PdNi2In [P4/mmm] (+2% biaxial strain in the (001) plane) was studied in r²SCAN, where its density of states within about 0.2 eV of the Fermi level equals 0.757 states/eV per atom, its mean Fermi velocity equals 2.918 10⁵ m/s, its spin polarisation near the Fermi level equals -64.60 %, its largest spin moment on one atom equals 0.411 μB, its energy relative to the unstrained cell equals 5.353 meV/atom and its mean in-plane stress, positive in tension equals 2.995 GPa.